Crystal & Symmetry & System & Theory & Remark & Surface energy [J/m^2] & experiment \\
\hline
Pb6S5Se & C2/m & (100) surface, 12.6 Å film & PET-OMat-S (machine-learned potential) & - & 0.29 & - \\
NiAl3 & R-3m & (11-20) surface, 7.0 Å film & SevenNet-0 (machine-learned potential) & - & 1.14 & - \\
InAlO3 & C2/m & (100) surface, 19.2 Å film & DFT-LDA & doubtful: it includes the strain energy of another functional's geometry & 0.75 & - \\
PtNiSi$_2$ & No. 31 & (100) surface, t$_{film}$ = 5.2 Å & PET-OMAD-S (machine-learned potential) & - & 1.82 & - \\
RhCo & No. 187 & (11$\bar{2}$0) surface, t$_{film}$ = 7.9 Å & SevenNet-l3i5 (machine-learned potential) & - & 2.00 & - \\
rutile hafnium oxide & - & (001) surface, t$_{film}$ = 6.4 Å & SevenNet-l3i5 (machine-learned potential) & - & 1.51 & - \\
palladium & - & (110) surface, t$_{film}$ = 5.5 Å & GGA-PBEsol & - & 2.02 & Pd (fcc, Fm-3m): mean surface energy 2.1 J/m² \\
wurtzite indium arsenide & No. 186 & (11$\bar{2}$0) surface, t$_{film}$ = 6.4 Å & DFT-LDA & - & 0.62 & InAs (F-43m): surface energy 0.43 J/m² (single crystal, (110) face, indentation) \\
AlBN$_2$ & No. 160 & (11$\bar{2}$0) surface, t$_{film}$ = 5.7 Å & PET-MAD-S 1.6 (machine-learned potential) & doubtful: the cells may differ in a second way, such as a distortion that only some of them made, so their differences needn't come from the stated change & 0.80 & - \\
epsilon-iron monosilicide & - & (001) surface, t$_{film}$ = 6.6 Å & CHGNet 0.3.0 (machine-learned potential) & - & 0.94 & - \\
AuAlTe$_2$ & No. 160 & (11$\bar{2}$0) surface, t$_{film}$ = 8.9 Å & vdW-DF-cx & doubtful: it includes the strain energy of another functional's geometry & 0.08 & - \\
Rh2O3 & R-3c & (0001) surface, 4.6 Å film & GGA-PBEsol & - & 1.33 & - \\
iron & No. 225 & (110) surface, t$_{film}$ = 4.8 Å & CHGNet 0.3.0 (machine-learned potential) & - & 1.87 & Fe (Im-3m): mean surface energy 2 J/m² \\
HgZn$_2$SeTe$_2$ & No. 156 & (11$\bar{2}$0) surface, t$_{film}$ = 4.3 Å & GGA-PBE & doubtful: it includes the strain energy of another functional's geometry & 0.18 & - \\
tetragonal rutile vanadium dioxide & - & (100) surface, t$_{film}$ = 9.1 Å & PET-OMat-S (machine-learned potential) & - & 1.03 & - \\
sodium zinc antimonide & No. 129 & (100) surface, t$_{film}$ = 11.2 Å & GGA-PBE & - & 0.34 & - \\
HfSnO$_4$ & No. 65 & (010) surface, t$_{film}$ = 3.4 Å & PET-OMat-S (machine-learned potential) & - & 1.88 & - \\
Pb2MgSeTe2 & I4mm & (110) surface, 9.4 Å film & GGA-PBEsol & doubtful: it includes the strain energy of another functional's geometry & 0.32 & - \\
AuCd-type MoPt & - & (001) surface, t$_{film}$ = 4.9 Å & MACE-MPA-0 (machine-learned potential) & - & 1.98 & - \\
aluminum arsenide & - & (110) surface, t$_{film}$ = 4.0 Å & r²SCAN & - & 0.69 & - \\
NbW & Cmme & (010) surface, 4.6 Å film & MACE-MPA-0 (machine-learned potential) & - & 2.53 & - \\
Hf$_4$CN & No. 65 & (100) surface, t$_{film}$ = 11.3 Å & SevenNet-l3i5 (machine-learned potential) & - & 1.49 & - \\
CoFe & No. 74 & (010) surface, t$_{film}$ = 5.9 Å & EAM (force field) & - & 1.77 & - \\
Nb2CN & C2/m & (010) surface, 7.9 Å film & GGA-PBE & - & 2.58 & - \\